First-principles data

Task: estimate the WC result for tetragonal Co2NiPt in P4mm, tetragonal.
Answer: net spin moment 1.1 μ_B/atom

Task: estimate the r²SCAN result for orthorhombic Mn2K3O4 in Fddd, orthorhombic.
Answer: net spin moment 1.0 μ_B/atom

Task: estimate the GGA-PBE result for trigonal Mn2CaSb2 in P-3m1, trigonal (-2.4% biaxial strain in the (0001) plane).
Answer: net spin moment 0.0 μ_B/atom

Task: estimate the GGA-PBEsol result for rhombohedral NiO in R-3m, rhombohedral (+1.5% uniaxial strain along [11-20]).
Answer: net spin moment 0.0 μ_B/atom

Q: What does GGA-PBEsol give for orthorhombic NiPd3Co4 in Amm2, orthorhombic (-2% biaxial strain in the (001) plane)?
A: The net spin moment is 1.1 μ_B/atom.

Task: estimate the SCAN result for Fe2RuNi in P2/m (on the lattice of Fe2CoNi).
Answer: net spin moment 1.5 μ_B/atom

Q: What does r²SCAN give for orthorhombic VTiO4 in Pnc2, orthorhombic (-2% uniaxial strain along [001])?
A: The net spin moment is 0.2 μ_B/atom.

Task: estimate the GGA-PBE result for tetragonal TaFePb2O6 in P4/mmm, tetragonal (+1% biaxial strain in the (100) plane).
Answer: net spin moment 0.4 μ_B/atom